{"formula": "Cu2SrBaSe2F2", "sg": "P4mm, tetragonal", "xc": "r2SCAN", "F 2p electron count per atom (filled states)": 5.7, "normalized first moment of the occupied F 2p projected density of states about the VBM [eV]": -5.89}
{"formula": "Rb2KAsO4", "sg": "I-42m", "xc": "r2SCAN", "Rb 4p electron count per atom (filled states)": 5.9, "normalized first moment of the occupied Rb 4p projected density of states about the VBM [eV]": -9.34, "K 3p electron count per atom (filled states)": 6.0, "normalized first moment of the occupied K 3p projected density of states about the VBM [eV]": -12.70, "As 4s electron count per atom (filled states)": 0.5, "normalized first moment of the occupied As 4s projected density of states about the VBM [eV]": -7.09}
{"formula": "ThCu2P2", "sg": "P-3m1", "xc": "r2SCAN", "Th 6d electron count per atom (filled states)": 2.7, "Th 5f electron count per atom (filled states)": 0.6, "normalized first moment of the occupied Th 5f projected density of states about the VBM [eV]": -2.02, "Cu 3d electron count per atom (filled states)": 9.7, "normalized first moment of the occupied Cu 3d projected density of states about the VBM [eV]": -3.16, "P 3p electron count per atom (filled states)": 4.0}
{"formula": "LaMg2Au4Zn", "sg": "R-3m", "xc": "r2SCAN", "La 5d electron count per atom (filled states)": 2.3, "La 5d-band center vs. EF (occupied states) [eV]": -2.30, "La 4f electron count per atom (filled states)": 0.2, "La 4f-band center vs. EF (occupied states) [eV]": -2.24, "Au 5d electron count per atom (filled states)": 9.7, "Au 5d-band center vs. EF (occupied states) [eV]": -4.97}
{"formula": "Sn4Bi3", "sg": "R-3m", "xc": "r2SCAN+rVV10", "Sn 5s electron count per atom (filled states)": 1.6, "Sn 5s-band center vs. EF (occupied states) [eV]": -6.77, "Sn 5p electron count per atom (filled states)": 2.3, "Sn 5p-band center vs. EF (occupied states) [eV]": -2.94, "Bi 6s electron count per atom (filled states)": 1.8, "Bi 6s-band center vs. EF (occupied states) [eV]": -10.87}
{"formula": "Ba5In5Si", "sg": "P-6m2", "xc": "r2SCAN", "Ba 5p electron count per atom (filled states)": 6.0, "Ba 5p-band center vs. EF (occupied states) [eV]": -14.22, "In 5s electron count per atom (filled states)": 1.3, "In 5s-band center vs. EF (occupied states) [eV]": -5.24, "In 5p electron count per atom (filled states)": 2.6, "In 5p-band center vs. EF (occupied states) [eV]": -2.17}
{"formula": "C26H10F2N4Se2", "sg": "P-1", "xc": "r2SCAN+rVV10", "C 2p electron count per atom (filled states)": 2.6, "normalized first moment of the occupied C 2p projected density of states about the VBM [eV]": -5.42, "H 1s electron count per atom (filled states)": 0.7, "normalized first moment of the occupied H 1s projected density of states about the VBM [eV]": -6.21, "N 2p electron count per atom (filled states)": 3.5, "normalized first moment of the occupied N 2p projected density of states about the VBM [eV]": -4.01}
{"formula": "C5H4O4N2", "sg": "P21, monoclinic", "xc": "r2SCAN+rVV10", "C 2p electron count per atom (filled states)": 2.6, "normalized first moment of the occupied C 2p projected density of states about the VBM [eV]": -5.19, "H 1s electron count per atom (filled states)": 0.6, "normalized first moment of the occupied H 1s projected density of states about the VBM [eV]": -6.72, "O 2p electron count per atom (filled states)": 4.3, "normalized first moment of the occupied O 2p projected density of states about the VBM [eV]": -4.31}
{"formula": "ZnIr3La2P4", "sg": "P-4m2, tetragonal", "xc": "r2SCAN", "Zn 3d electron count per atom (filled states)": 9.9, "Zn 3d-band center vs. EF (occupied states) [eV]": -8.09, "P 3p electron count per atom (filled states)": 3.6, "P 3p-band center vs. EF (occupied states) [eV]": -4.74}
{"formula": "InZn16Zr2", "sg": "R3m, rhombohedral", "xc": "r2SCAN", "In 5p electron count per atom (filled states)": 3.6, "In 5p-band center vs. EF (occupied states) [eV]": -3.99}
{"formula": "Ba3Li2Si2", "sg": "Pbcm, orthorhombic", "xc": "r2SCAN", "Ba 5p electron count per atom (filled states)": 6.0, "normalized first moment of the occupied Ba 5p projected density of states about the VBM [eV]": -13.94, "Si 3p electron count per atom (filled states)": 4.3, "normalized first moment of the occupied Si 3p projected density of states about the VBM [eV]": -0.95}
{"formula": "TaFrF6", "sg": "R-3, rhombohedral", "xc": "r2SCAN", "Ta 5d electron count per atom (filled states)": 2.0, "normalized first moment of the occupied Ta 5d projected density of states about the VBM [eV]": -2.64, "F 2p electron count per atom (filled states)": 5.5, "normalized first moment of the occupied F 2p projected density of states about the VBM [eV]": -1.13}